At the r2SCAN's bands fitted to HSE06's (with spin-orbit coupling) level, Ag3Au3Nb2Te8 (R3m, No. 160) (temperature: 300, bands: hse06, carriers: holes, doping: 19) shows an E_g used (HSE06+SOC) of 1.50 eV.
At the r2SCAN's bands fitted to HSE06's (with spin-orbit coupling) level, Ag2Ga2TeS3 (C2, No. 5) shows an E_g used (HSE06+SOC) of 1.85 eV.
At the r2SCAN's bands fitted to HSE06's (with spin-orbit coupling) level, Be3P2 (P213) (temperature: 300, bands: hse06, carriers: electrons, doping: 19) shows an E_g used (HSE06+SOC) of 1.64 eV.
According to r2SCAN's bands fitted to HSE06's (with spin-orbit coupling), CdZnAs4 (F222, No. 22) (temperature: 900, bands: hse06, carriers: holes, doping: 19) has an E_g used (HSE06+SOC) of 1.12 eV.
According to r2SCAN's bands fitted to HSE06's (with spin-orbit coupling), Cu3TaTe2Se2 (F-43m, No. 216) (temperature: 900, bands: hse06, carriers: electrons, doping: 19) has an E_g used (HSE06+SOC) of 1.99 eV.
At the r2SCAN's bands fitted to HSE06's (with spin-orbit coupling) level, Zn2Ni3O8 (C2/m, No. 12) shows an E_g used (HSE06+SOC) of 2.32 eV.
At the r2SCAN's bands fitted to HSE06's (with spin-orbit coupling) level, Ca3Al2As4 (C2/c, No. 15) shows an E_g used (HSE06+SOC) of 1.70 eV.
According to r2SCAN's bands fitted to HSE06's (with spin-orbit coupling), GaGe2AsTe6 (R3, No. 146) (temperature: 600, bands: hse06, carriers: holes, doping: 19) has an E_g used (HSE06+SOC) of 0.67 eV.